First-principles data

* SrRhSi (P4/nmm): r2SCAN+rVV10 absorption of a small sphere in water (400 to 700 nm) 26 μm²/μm³, absorption of a small sphere in water (700 to 1350 nm) 8.0 μm²/μm³
* TiV₅C₃ (C2/m): r2SCAN absorption of a small sphere in water (400 to 700 nm) 13 μm²/μm³, absorption of a small sphere in water (700 to 1350 nm) 5.2 μm²/μm³
* Hf₂AsP (R3m): r2SCAN absorption of a small sphere in water (400 to 700 nm) 13 μm²/μm³, absorption of a small sphere in water (700 to 1350 nm) 4.7 μm²/μm³
* Ca₂Zn₅Ga₃ (Ibam): r2SCAN absorption of a small sphere in water (400 to 700 nm) 18 μm²/μm³, absorption of a small sphere in water (700 to 1350 nm) 5.5 μm²/μm³